Computed values

According to r²SCAN, tetragonal Y2Pd4GaAl3 in P-4m2 has a hyperbolic bandwidth of 0.00 eV and an avg. Im ε_inter for λ from 800 to 2500 nm of 32. At the r²SCAN level, Ni2In9 in P2/m shows a hyperbolic bandwidth of 0.00 eV and an avg. Im ε_inter for λ from 800 to 2500 nm of 71.